* Y₂Si in No. 166: rev-vdW-DF2 (remark: without LO-TO splitting) highest zone-center phonon 266 cm⁻¹
* CuAgSn in No. 166: HSE03 density of states within about 0.2 eV of the Fermi level 0.241 states/eV per atom